First-principles data

In the lab, TiNi (Pm-3m) shows a formation enthalpy of -15.9 kcal/mol (CsCl type, 298 K). MACE-MPA-0 (a learned potential that was trained on PBE), at its own relaxed structure and not DFT's predicts that B2 TiNi has a formation energy of -0.35 eV per atom.

Experimentally, MoO3 (Pnma) has a formation enthalpy of -180 kcal/mol. RPA gives α-MoO3 (Pnma) (on the r2SCAN+rVV10 structure) a formation energy of -1.88 eV per atom.